When CdLuNO (Pmma) is calculated with DFT-r2SCAN (remark: doubtful: two programs disagree under PBEsol), the static k value is 19.0.
When Mg2BN2Cl (C2/c) is calculated with DFT-HSE06, the enthalpy of formation is -1.25 eV atom⁻¹.
When Y2CSe (R-3m) is calculated with DFT-HSE06, the theoretical band gap Eg is 0.36 eV.
We ran DFT-PBEsol on GaAl2AsP2 (Cm) and found that its B0 is 81 GPa.
We ran DFT-PBEsol on Au2CdGeSeSTe2 (Cm) and found that its lowest ω_opt(Γ) (< 0 if imaginary) is -27.31 1/cm.
When wurtzite InN (P63mc) is calculated with vdW-DF3-opt1, the lowest ω_opt(Γ) (< 0 if imaginary) is 83.86 1/cm.
When AuLi3 (Pm-3m) is calculated with DFT-PBEsol (remark: doubtful), the average Fermi velocity is 7.089 10⁵ m/s.
When RbAgSe (P4/nmm) is calculated with DFT-r2SCAN, the me* is 0.18 m_e.
We ran PET-OMAD-S (machine-learned potential) on Pt2Cu5Ag (I4/mmm) and found that its atomic volume is 13.0 A^3/atom.
When Mg2HfO4 (C2/m) (-0.75% isotropic strain within the (100) plane) is calculated with DFT-r2SCAN, the lowest ω_opt(Γ) (< 0 if imaginary) is 147.4 1/cm, the ⟨ε∞⟩ is 3.201 and the directionally averaged long-wavelength refractive index is 1.789.
We ran DFT-PBEsol on RbNaPH (P3m1) and found that its directionally averaged hole effective mass (harmonic mean) is 1.210 m_e, its Hill-averaged shear modulus GH is 10.34 GPa, its VRH-averaged elastic modulus E is 25.88 GPa, its C11 is 43.35 GPa and its C12 is 16.34 GPa.
We ran AM05 on TaAu4 (I4/m) and found that its enthalpy of formation is -0.02 eV atom⁻¹.